According to a calculation of effective masses (r2SCAN on HSE06+D3's structure, without spin-orbit coupling), TlGaSe2 [I4/mcm] has an average hole effective mass of 0.51 m₀, a m*_DOS,e of 0.38 m₀, an electron effective mass in the lightest direction of 0.29 m₀, a m*e along the heaviest axis of 0.45 m₀, a CB to CB+1 separation ΔE at the CBM k-point of 2.13 eV and a hole density-of-states effective mass of 0.91 m₀. According to r2SCAN+rVV10, averaged at 300 K, Pb₂BaS₃ [I4/mmm] has an average hole effective mass of 0.29 m₀. At the r2SCAN+D4, averaged at 300 K level, 2H-WSeS [P63mc] shows an average hole effective mass of 0.75 m₀. According to r2SCAN+rVV10, averaged at 300 K, Pb₄BaSe₅ [I4/m] has an average hole effective mass of 0.46 m₀. At the r2SCAN+rVV10, averaged at 300 K level, Si₃AsP₂Cl₃ [P31m] shows an average hole effective mass of 0.85 m₀. At the r2SCAN, averaged at 300 K level, stannite-type CuMn2InSe4 [I-42m] shows an average hole effective mass of 2.76 m₀. According to r2SCAN, averaged at 300 K, TeSe5 [C2] has an average hole effective mass of 0.30 m₀. According to r2SCAN+rVV10, averaged at 300 K, AgLi₄Cl₅ [R-3m] has an average hole effective mass of 5.71 m₀. At the a calculation of effective masses (r2SCAN on HSE06+D3's structure, without spin-orbit coupling) level, Hf₅Se₂S₁₃ [P2₁/m] shows an average hole effective mass of 0.78 m₀, a m*_DOS,e of 0.95 m₀, an electron effective mass in the lightest direction of 0.14 m₀, a m*e along the heaviest axis of 2.15 m₀, a CB to CB+1 separation ΔE at the CBM k-point of 0.10 eV and a hole density-of-states effective mass of 1.57 m₀. At the r2SCAN, averaged at 300 K level, LiRbO [P6₃/mmc] shows an average hole effective mass of 2.86 m₀. At the r2SCAN+rVV10, averaged at 300 K level, Bi₂OS₂ [P4/nmm] shows an average hole effective mass of 0.21 m₀. At the r2SCAN, averaged at 300 K level, ThTe₂I₂ [P-1] shows an average hole effective mass of 1.92 m₀. According to a calculation of effective masses (r2SCAN on HSE06's structure, without spin-orbit coupling), AuCa₃Na₂Sb₃ [Amm2] has an average hole effective mass of 0.37 m₀, a m*_DOS,e of 0.69 m₀, an electron effective mass in the lightest direction of 0.17 m₀, a m*e along the heaviest axis of 2.78 m₀, a CB to CB+1 separation ΔE at the CBM k-point of 1.16 eV and a hole density-of-states effective mass of 0.51 m₀. At the r2SCAN, averaged at 300 K level, Tl6Si2O7 [R-3] shows an average hole effective mass of 2.88 m₀. At the r2SCAN+rVV10, averaged at 300 K level, SnRb₂Br₄ [Cmce] shows an average hole effective mass of 0.24 m₀. According to r2SCAN+rVV10, averaged at 300 K, I-WCu₂Se₄ has an average hole effective mass of 1.04 m₀. At the r2SCAN, averaged at 300 K level, Pb2HgBr6 [R-3] shows an average hole effective mass of 2.31 m₀. According to a calculation of effective masses (r2SCAN on HSE06's structure, without spin-orbit coupling), alpha-LiGaO2 [R-3m] has an average hole effective mass of 1.56 m₀, a m*_DOS,e of 0.43 m₀, an electron effective mass in the lightest direction of 0.38 m₀, a m*e along the heaviest axis of 0.58 m₀, a CB to CB+1 separation ΔE at the CBM k-point of 2.99 eV and a hole density-of-states effective mass of 11.04 m₀. According to r2SCAN, averaged at 300 K, YH2Se2Br [P21/m] has an average hole effective mass of 0.90 m₀. According to a calculation of effective masses (r2SCAN on HSE06's structure, without spin-orbit coupling), SrLiSb [Pnma] has an average hole effective mass of 0.36 m₀, a m*_DOS,e of 0.63 m₀, an electron effective mass in the lightest direction of 0.21 m₀, a m*e along the heaviest axis of 1.25 m₀, a CB to CB+1 separation ΔE at the CBM k-point of 0.56 eV and a hole density-of-states effective mass of 0.44 m₀. At the r2SCAN, averaged at 300 K level, Ga₂CdI₈ [P-3] shows an average hole effective mass of 4.44 m₀. At the PBE, averaged at 300 K level, MgCu₂Te₂ [P-3m1] shows an average hole effective mass of 1.05 m₀. At the r2SCAN+rVV10, averaged at 300 K level, Na4CuAuAs2 [Pmma] shows an average hole effective mass of 0.15 m₀. According to r2SCAN, averaged at 300 K, Zn₂LiBO₄ [Pmc2₁] has an average hole effective mass of 2.85 m₀. According to a calculation of effective masses (r2SCAN on HSE06's structure, without spin-orbit coupling), AlInTeO₆ [R3] has an average hole effective mass of 4.02 m₀, a m*_DOS,e of 0.35 m₀, an electron effective mass in the lightest direction of 0.35 m₀, a m*e along the heaviest axis of 0.36 m₀, a CB to CB+1 separation ΔE at the CBM k-point of 4.59 eV and a hole density-of-states effective mass of 8.56 m₀. At the r2SCAN+rVV10, averaged at 300 K level, ZrCuSiAs-type LaZnAsO [P4/nmm] shows an average hole effective mass of 0.43 m₀. According to r2SCAN, averaged at 300 K, In₂Mg₃N₄ [C2] has an average hole effective mass of 1.49 m₀. According to r2SCAN+rVV10, averaged at 300 K, Zr₂Ba₃S₇ [I4/mmm] has an average hole effective mass of 1.14 m₀. According to PBE, averaged at 300 K, AgBa₂LiAs₂ [P-6m2] has an average hole effective mass of 0.271 m₀. At the r2SCAN+D4, averaged at 300 K level, ZnCN₂ [I-42d] shows an average hole effective mass of 2.17 m₀. At the a calculation of effective masses (r2SCAN on HSE06's structure, without spin-orbit coupling) level, BeCuGe₂SiAs₅ [P1] shows an average hole effective mass of 0.25 m₀, a m*_DOS,e of 0.71 m₀, an electron effective mass in the lightest direction of 0.17 m₀, a m*e along the heaviest axis of 0.45 m₀, a CB to CB+1 separation ΔE at the CBM k-point of 1.37 eV and a hole density-of-states effective mass of 0.49 m₀. At the r2SCAN+rVV10, averaged at 300 K level, TlRbBr₃ [Fm-3m] shows an average hole effective mass of 0.48 m₀.